DFT results

| Compound | Space group | Functional | Average electron effective mass [m_e] |
|---|---|---|---|
| Li10CuAgO8 | No. 12 | mBJ | 1.39 |